Computed values

## [Zr(C2H4NO2)2(OH)3]− in water, pentagonal bipyramidal, singlet, ligand bound by 2 amine N and 2 carboxyl O; ligand, in any protonation state: glycinate
B3LYP-D4/C-PCM with no outer waters results
length of the shortest bond between Zr and a carboxyl O of the ligand: 2.236 Å
largest distance from Zr to a coordinated carboxyl O atom: 2.266 Å
distance from the Zr center to the coordinated amine nitrogen: 2.412 Å
shortest distance from Zr to a coordinated hydroxide oxygen: 2.051 Å
largest Zr–O(hydroxido) bond distance: 2.069 Å